{"formula": "trigonal Hf2ZrS5Te", "sg": "P3m1", "case": "(0001)-plane biaxial strain: +1.6%", "xc": "PBE+D3(BJ)", "remark": "doubtful", "near-Fermi-level density of states (DOS, window half-width ≈ 0.2 eV) [states/eV per atom]": 0.145}
{"formula": "Zr2Al", "sg": "I4/mcm", "case": "+1.6% biaxial strain in the (001) plane", "xc": "TPSS", "near-Fermi-level density of states (DOS, window half-width ≈ 0.2 eV) [states/eV per atom]": 1.062}
{"formula": "Ga2PSb", "sg": "P3m1", "case": "-1% biaxial strain in the (0001) plane", "xc": "PBE+D3", "near-Fermi-level density of states (DOS, window half-width ≈ 0.2 eV) [states/eV per atom]": 0.053}
{"formula": "Hf2ZrMoC4", "sg": "C2/m", "case": "+3% shear strain between [100] and [010]", "xc": "PBE", "near-Fermi-level density of states (DOS, window half-width ≈ 0.2 eV) [states/eV per atom]": 0.361, "strain energy [meV/atom]": 7.039, "τ_shear [GPa]": 6.272}
{"formula": "orthorhombic ordered Ta0.5Nb0.5N", "sg": "Pmma", "case": "-1% [010] uniaxial strain", "xc": "LAK", "near-Fermi-level density of states (DOS, window half-width ≈ 0.2 eV) [states/eV per atom]": 0.141}
{"formula": "NiSi2", "sg": "Fm-3m", "xc": "r2SCAN", "near-Fermi-level density of states (DOS, window half-width ≈ 0.2 eV) [states/eV per atom]": 0.271, "Fermi velocity averaged over the Fermi surface [10⁵ m/s]": 6.652}
{"formula": "tetragonal indium sodium oxide InNaO", "sg": "P4/mmm", "case": "(001)-plane biaxial strain: -1.2%", "xc": "PBEsol", "near-Fermi-level density of states (DOS, window half-width ≈ 0.2 eV) [states/eV per atom]": 0.220, "Fermi velocity averaged over the Fermi surface [10⁵ m/s]": 5.665, "strain energy [meV/atom]": 1.631, "direction-averaged in-plane stress σip (positive for tension) [GPa]": -1.244}
{"formula": "cubic FeCoAl2 intermetallic", "sg": "Fm-3m", "xc": "PBEsol", "remark": "doubtful", "near-Fermi-level density of states (DOS, window half-width ≈ 0.2 eV) [states/eV per atom]": 0.792}